DFT results

According to PET-MAD-S 1.6+D3(BJ) (machine-learned potential), MgBeSe2 [Cm] has an arithmetic mean of the Voigt and Reuss shear moduli of 29.75 GPa, an E_VRH of 76.73 GPa, a polycrystalline Poisson's ratio ν (Hill average) of 0.290, a longitudinal sound velocity vl (polycrystalline) of 5.156 km s⁻¹, an aggregate shear-wave velocity VS of 2.806 km s⁻¹ and a Debye temperature from elastic constants of 337.7 K.

According to MACE-MPA-0 (machine-learned potential), Mn3CoIr2Si6 [C2/m] has an arithmetic mean of the Voigt and Reuss shear moduli of 72.05 GPa, an E_VRH of 196.7 GPa, a highest Gamma-point phonon wavenumber of the calculated cell of 342.3 cm^-1, a ΔH_mix relative to MnCoSi2 (P4/mmm) and MnIrSi2 (P4/mmm) of 2.945 meV/atom, a polycrystalline Poisson's ratio ν (Hill average) of 0.365 and a longitudinal sound velocity vl (polycrystalline) of 5.993 km s⁻¹.

According to PBEsol, ordered InP0.75As0.25 [I2_12_12_1] has an arithmetic mean of the Voigt and Reuss shear moduli of 30.78 GPa, an E_VRH of 79.55 GPa, a polycrystalline Poisson's ratio ν (Hill average) of 0.292 and a calculated Vickers hardness (empirical relation) of 4.647 GPa.

According to PBEsol, In4Al4As5PSb2 [P1] has an arithmetic mean of the Voigt and Reuss shear moduli of 30.48 GPa, an E_VRH of 78.18 GPa, a highest Gamma-point phonon wavenumber of the calculated cell of 401.8 cm^-1, a ΔH_mix relative to In2Al2P3Sb (Cm) and In2Al2As3Sb (Cm) of 1.219 meV/atom, a polycrystalline Poisson's ratio ν (Hill average) of 0.282 and a calculated Vickers hardness (empirical relation) of 4.603 GPa.

At the MACE-MPA-0 (machine-learned potential) level, Cs2Rb2Cd4SbAs3 [I4mm] shows an arithmetic mean of the Voigt and Reuss shear moduli of 9.89 GPa, an E_VRH of 24.98 GPa, a highest Gamma-point phonon wavenumber of the calculated cell of 146.5 cm^-1, a ΔH_mix relative to CsRbCd2Sb2 (P4mm) and CsRbCd2As2 (P4mm) of 8.178 meV/atom, a polycrystalline Poisson's ratio ν (Hill average) of 0.263 and a longitudinal sound velocity vl (polycrystalline) of 2.479 km s⁻¹.

According to PET-OMAD-S (machine-learned potential), Ti2PdSiGe [Pmc2_1] has an arithmetic mean of the Voigt and Reuss shear moduli of 80.26 GPa, an E_VRH of 203.0 GPa, a highest Gamma-point phonon wavenumber of the calculated cell of 407.0 cm^-1, a ΔH_mix relative to Ti2PdSi2 (P4/mbm) and Ti2PdGe2 (P4/mbm) of 0.635 meV/atom, a polycrystalline Poisson's ratio ν (Hill average) of 0.265 and a longitudinal sound velocity vl (polycrystalline) of 6.107 km s⁻¹.

According to PET-OMat-S (machine-learned potential), Ca2Mg6Y [P6/mmm] has an arithmetic mean of the Voigt and Reuss shear moduli of 17.48 GPa, an E_VRH of 43.82 GPa, an elastic modulus C11 of 65.99 GPa, an elastic modulus C12 of 19.09 GPa, an elastic modulus C13 of 13.71 GPa and an elastic modulus C33 of 46.72 GPa.

At the r²SCAN level, Mg2TeS [Cm] shows an arithmetic mean of the Voigt and Reuss shear moduli of 16.07 GPa, an E_VRH of 43.14 GPa, a ΔH_mix relative to MgTe (P63mc) and MgS (P63mc) of 56.82 meV/atom, a polycrystalline Poisson's ratio ν (Hill average) of 0.342, a longitudinal sound velocity vl (polycrystalline) of 4.627 km s⁻¹ and an aggregate shear-wave velocity VS of 2.266 km s⁻¹.

At the Stillinger-Weber (force field) level, Zn4Hg4SeSTe6 [Cm] shows an arithmetic mean of the Voigt and Reuss shear moduli of 17.88 GPa, an E_VRH of 47.90 GPa, a highest Gamma-point phonon wavenumber of the calculated cell of 323.8 cm^-1, a ΔH_mix relative to Zn2Hg2SeTe3 (P3m1) and Zn2Hg2STe3 (P3m1) of -0.342 meV/atom, a polycrystalline Poisson's ratio ν (Hill average) of 0.340 and a longitudinal sound velocity vl (polycrystalline) of 3.264 km s⁻¹.

At the SevenNet-0 (machine-learned potential) level, ZrIrSi [Pnma] shows an arithmetic mean of the Voigt and Reuss shear moduli of 46.80 GPa, an E_VRH of 129.4 GPa, a polycrystalline Poisson's ratio ν (Hill average) of 0.382, a longitudinal sound velocity vl (polycrystalline) of 4.819 km s⁻¹, an aggregate shear-wave velocity VS of 2.103 km s⁻¹ and a Debye temperature from elastic constants of 278.9 K.

According to PBEsol, BaAg2SnS2Se2 [C2] has an arithmetic mean of the Voigt and Reuss shear moduli of 14.52 GPa, an E_VRH of 38.59 GPa, a polycrystalline Poisson's ratio ν (Hill average) of 0.329, a longitudinal sound velocity vl (polycrystalline) of 3.186 km s⁻¹, an aggregate shear-wave velocity VS of 1.610 km s⁻¹ and a Debye temperature from elastic constants of 182.1 K.

According to PET-OMat-S (machine-learned potential), Al3Ga5P2Sb6 [Pm] has an arithmetic mean of the Voigt and Reuss shear moduli of 30.04 GPa, an E_VRH of 75.33 GPa, a highest Gamma-point phonon wavenumber of the calculated cell of 337.9 cm^-1, a ΔH_mix relative to Ga4PSb3 (R3m) and Al4PSb3 (R3m) of 1.806 meV/atom, a polycrystalline Poisson's ratio ν (Hill average) of 0.254 and a calculated Vickers hardness (empirical relation) of 4.536 GPa.

According to HSE06, CsRbPdH2 [Cmcm] has an arithmetic mean of the Voigt and Reuss shear moduli of 6.05 GPa, an E_VRH of 15.85 GPa, a ΔH_mix relative to Cs2PdH2 (I4/mmm) and Rb2PdH2 (I4/mmm) of 5.325 meV/atom, a polycrystalline Poisson's ratio ν (Hill average) of 0.309, a longitudinal sound velocity vl (polycrystalline) of 2.293 km s⁻¹ and an aggregate shear-wave velocity VS of 1.206 km s⁻¹.

According to PBEsol, BeHg3Te4 [P-43m] has an arithmetic mean of the Voigt and Reuss shear moduli of 17.58 GPa, an E_VRH of 46.74 GPa, an elastic modulus C11 of 59.98 GPa, an elastic modulus C12 of 38.48 GPa, an elastic modulus C44 of 24.45 GPa and a polycrystalline Poisson's ratio ν (Hill average) of 0.329.

According to PET-MAD-S 1.6 (machine-learned potential), Ca2Ag6Zn [P-3m1] has an arithmetic mean of the Voigt and Reuss shear moduli of 14.70 GPa, an E_VRH of 40.91 GPa, an elastic modulus C11 of 91.19 GPa, an elastic modulus C12 of 46.16 GPa, an elastic modulus C13 of 54.35 GPa and an elastic modulus C33 of 75.02 GPa.

At the vdW-DF level, inverse perovskite Ba3PbO [Pm-3m] shows an arithmetic mean of the Voigt and Reuss shear moduli of 24.60 GPa, an E_VRH of 60.06 GPa, an elastic modulus C11 of 64.49 GPa, an elastic modulus C12 of 21.47 GPa, an elastic modulus C44 of 26.91 GPa and a polycrystalline Poisson's ratio ν (Hill average) of 0.221.

According to PET-MAD-S 1.6 (machine-learned potential), W2BC2 [Imm2] has an arithmetic mean of the Voigt and Reuss shear moduli of 135.3 GPa, an E_VRH of 358.2 GPa, a highest Gamma-point phonon wavenumber of the calculated cell of 874.7 cm^-1, a polycrystalline Poisson's ratio ν (Hill average) of 0.324, a longitudinal sound velocity vl (polycrystalline) of 5.999 km s⁻¹ and an aggregate shear-wave velocity VS of 3.063 km s⁻¹.

At the SevenNet-l3i5 (machine-learned potential) level, Zr3IrNi2Zn3 [P-62m] shows an arithmetic mean of the Voigt and Reuss shear moduli of 16.86 GPa, an E_VRH of 48.48 GPa, an elastic modulus C11 of 173.5 GPa, an elastic modulus C12 of 149.0 GPa, an elastic modulus C13 of 139.3 GPa and an elastic modulus C33 of 126.9 GPa.

At the SevenNet-l3i5 (machine-learned potential) level, HfZr2Ga2 [P4/mbm] shows an arithmetic mean of the Voigt and Reuss shear moduli of 32.02 GPa, an E_VRH of 88.38 GPa, an elastic modulus C11 of 172.0 GPa, an elastic modulus C12 of 113.2 GPa, an elastic modulus C13 of 106.2 GPa and an elastic modulus C33 of 129.6 GPa.

At the EAM (force field) level, Fe2PdPt5 [I4/mmm] (remark: not the ground state) shows an arithmetic mean of the Voigt and Reuss shear moduli of 76.73 GPa, an E_VRH of 210.3 GPa, a highest Gamma-point phonon wavenumber of the calculated cell of 225.5 cm^-1, a ΔH_mix relative to FePd3 (Pm-3m) and FePt3 (Pm-3m) of 11.25 meV/atom, a polycrystalline Poisson's ratio ν (Hill average) of 0.370 and a longitudinal sound velocity vl (polycrystalline) of 4.567 km s⁻¹.

At the MACE-MPA-0 (machine-learned potential) level, Ti3Co2Ni [C2/c] shows an arithmetic mean of the Voigt and Reuss shear moduli of 40.57 GPa, an E_VRH of 112.1 GPa, a highest Gamma-point phonon wavenumber of the calculated cell of 292.3 cm^-1, a ΔH_mix relative to TiCo (Immm) and TiNi (Immm) of 4.593 meV/atom, a polycrystalline Poisson's ratio ν (Hill average) of 0.382 and a longitudinal sound velocity vl (polycrystalline) of 5.692 km s⁻¹.

According to PBEsol, Cs2BaCdHgS4 [Cm] has an arithmetic mean of the Voigt and Reuss shear moduli of 12.76 GPa, an E_VRH of 32.18 GPa, a highest Gamma-point phonon wavenumber of the calculated cell of 281.3 cm^-1, a ΔH_mix relative to Cs2BaCd2S4 (C2/m) and Cs2BaHg2S4 (C2/m) of -0.439 meV/atom, a polycrystalline Poisson's ratio ν (Hill average) of 0.261 and a longitudinal sound velocity vl (polycrystalline) of 2.809 km s⁻¹.

At the PET-OMat-S (machine-learned potential) level, La2Rh3NiAs4 [P-4m2] shows an arithmetic mean of the Voigt and Reuss shear moduli of 29.73 GPa, an E_VRH of 82.51 GPa, an elastic modulus C11 of 159.7 GPa, an elastic modulus C12 of 92.27 GPa, an elastic modulus C13 of 109.7 GPa and an elastic modulus C33 of 159.5 GPa.

At the SevenNet-l3i5 (machine-learned potential) level, VNbCSn [P-6m2] shows an arithmetic mean of the Voigt and Reuss shear moduli of 48.03 GPa, an E_VRH of 131.8 GPa, an elastic modulus C11 of 245.3 GPa, an elastic modulus C12 of 144.0 GPa, an elastic modulus C13 of 132.9 GPa and an elastic modulus C33 of 240.3 GPa.